Q: What does B3LYP-D4/C-PCM with 12 explicit outer waters give for the [Au(CH2N5)(H2O)] species in an aqueous medium (linear, singlet, ligand bound by 1 ring N; ligand, in any protonation state: 5-aminotetrazolate)?
A: The mean bond length from Au to the ligand's ring N is 2.010 Å, the mean bond length from Au to water is 2.058 Å, the number of hydrogen bonds donated to the outer waters is 2 and the number of hydrogen bonds accepted from the outer waters is 4.

Task: estimate the B3LYP-D4/C-PCM with 12 explicit outer waters result for [Au(C6H5N3)(H2O)3]3+ (solvent: water) (square planar, singlet, ligand bound by 1 ring N, protonated at ring N; ligand, in any protonation state: benzotriazole).
Answer: mean bond length from Au to the ligand's ring N 1.999 Å, mean bond length from Au to water 2.004 Å, number of hydrogen bonds donated to the outer waters 7 and number of hydrogen bonds accepted from the outer waters 1